Calculated properties

Compound  Theory  Remark  Result
individual Ge adatom on the TiN(111) slab whose next-layer N sites are saturated with adsorbed NH  r²SCAN+rVV10  an idealized termination  distance to the closest N atom at the transition state for the easiest surface hop 1.90 Å; adatom height at the transition state of the easiest hop, relative to the clean surface's outermost atom 0.46 Å; atoms-in-molecules (AIM) charge at the saddle point of the minimum-barrier hop 1.00 e; adatom local spin magnetic moment, magnitude, by Hirshfeld analysis at the saddle of the minimum-barrier hop 0.00 μB
isolated W atom on Cu(111) precovered with 1/4 monolayer of N  r²SCAN+rVV10  the adatom is metastable, as it's lower once it enters or rearranges the surface; the added element's arrangement is assumed  closest N separation at the energetically most favourable adsorption site 1.83 Å; perpendicular height over the clean surface's highest atom, in the most favorable site 1.16 Å; q_Bader at the most stable adsorption site 1.94 e; magnitude of the adatom's Hirshfeld magnetic moment (spin only) at the lowest-energy site 0.49 μB